Calculated properties

formula, symmetry, functional, result
Pd6In3Ti2Ga, Cmmm, HSE12s, density of states within about 0.4 eV of the Fermi level 0.336 states/eV per atom
SrCa3Ru4P4, I4mm, GGA-PBEsol, density of states within about 0.4 eV of the Fermi level 0.563 states/eV per atom; shear modulus (Hill average) 38.77 GPa; Young's modulus (Hill average) 89.12 GPa; highest zone-centre vibration of the computed cell 382.4 cm⁻¹; Poisson's ratio (Hill average) 0.149; longitudinal speed of sound in a polycrystal 4.388 km/s
Ta6Mn4CoPd, I4/mmm, optB88-vdW, density of states within about 0.4 eV of the Fermi level 0.767 states/eV per atom; spin polarisation near the Fermi level 3.05 %; largest spin moment on one atom 1.204 μB
Nb3Mo2Co, P4/mmm, HISS, density of states within about 0.4 eV of the Fermi level 0.520 states/eV per atom